Simulation summary

Calculations on Sn3GeO8 (space group P-4m2) (+1% biaxial strain in the (110) plane) with PBEsol yield a total (electronic + ionic) dielectric constant of 15.6.
Calculations on AgHg2BS4 (space group Pmn21) with PBEsol (remark: doubtful) yield a total (electronic + ionic) dielectric constant of 17.6.
With PBEsol, we obtain for ScRhZn4 (space group F-43m, no. 216) (remark: doubtful) a total (electronic + ionic) dielectric constant of 57.2.
Calculations on Li4BaSb2 (space group R-3m, no. 166) with PBEsol (remark: doubtful) yield a total (electronic + ionic) dielectric constant of 18.7.
With r²SCAN, we obtain for K2In2Si3GeO12 (space group P1, no. 1) a total (electronic + ionic) dielectric constant of 7.1.
Calculations on rhombohedral Ba2BiTaO6 with PBEsol (remark: doubtful: two programs disagree under PBEsol) yield a total (electronic + ionic) dielectric constant of 92.7.
With PBEsol, we obtain for CsAgTe (space group P-6m2, no. 187) (remark: doubtful) a total (electronic + ionic) dielectric constant of 11.6.
Calculations on InB4N5 (space group Imm2, no. 44) with PBEsol yield a total (electronic + ionic) dielectric constant of 10.5.
With r²SCAN+D3(BJ)-ATM, we obtain for Al4SiC4 (space group P63mc) (+1.5% uniaxial strain along [11-20]) a total (electronic + ionic) dielectric constant of 14.6.
Calculations on Sr4PBiO (space group I4mm, no. 107) with r²SCAN yield a total (electronic + ionic) dielectric constant of 22.0.
Calculations on Na2BaSrBi2 (space group P-4m2, no. 115) with PBEsol (remark: doubtful) yield a total (electronic + ionic) dielectric constant of 11.5.
With LDA, we obtain for ZnAt2 (space group P-3m1, no. 164) a total (electronic + ionic) dielectric constant of 19.2.
Calculations on SnHfO3 (space group R3m, no. 160) (input structure in space group R3m) with LDA yield a total (electronic + ionic) dielectric constant of 24.3.
With r²SCAN, we obtain for KPtO6I (space group P312, no. 149) (-0.75% isotropic strain within the (11-20) plane) a total (electronic + ionic) dielectric constant of 6.8.
With PBEsol, we obtain for CdSnO3 (space group P2_1/m, no. 11) (-2.25% axial strain along [010] at fixed cross-section) (remark: doubtful) a total (electronic + ionic) dielectric constant of 10.2.
Calculations on β-Y2Si2O7 (space group C2/m) with r²SCAN yield a total (electronic + ionic) dielectric constant of 8.7.
With r²SCAN, we obtain for NaBaSF (space group P4/nmm, no. 129) a total (electronic + ionic) dielectric constant of 10.8.
Calculations on Ba2SrO3 (space group P-3m1, no. 164) with PBEsol yield a total (electronic + ionic) dielectric constant of 48.8.
With r²SCAN, we obtain for Ag4Zn2Si2Se3S5 (space group P1, no. 1) (uniaxially strained by +3% along [100]) a total (electronic + ionic) dielectric constant of 9.2.
Calculations on ZrGe2O6 (space group P-31m, no. 162) with PBEsol yield a total (electronic + ionic) dielectric constant of 21.6.
With PBEsol, we obtain for BaCa2Bi2 (space group P-3m1) (remark: doubtful) a total (electronic + ionic) dielectric constant of 15.4.
Calculations on IrAsS (space group P2_13, no. 198) (lattice fixed to that of IrSbS) with r²SCAN yield a total (electronic + ionic) dielectric constant of 18.7.
With PBEsol, we obtain for Cs2MgI2Cl2 (space group I4/mmm, no. 139) a total (electronic + ionic) dielectric constant of 8.7.
With PBEsol, we obtain for Na2Li2SrP2 (space group R-3m, no. 166) (remark: doubtful) a total (electronic + ionic) dielectric constant of 15.6.